Computed values

GaAs, (O(As) + Be(Ga)) complex, charge -1, spin 1/2, about Cs symmetry, nucleus: As with 4 Ga at 2.46 Å, 6.21 Å from the atom with the most spin, mean of 2 alike
functional: hybrid DFT (HSE06)
remark: this charge is never the stable one; the isotropic part lacks core polarization; in a test radical the isotropic part was over 25% off the all-electron value
⁷⁵As isotropic hyperfine coupling constant a_iso: 57.9 MHz
axial hyperfine interaction parameter b for ⁷⁵As (where A∥ = a + 2b): 5.29 MHz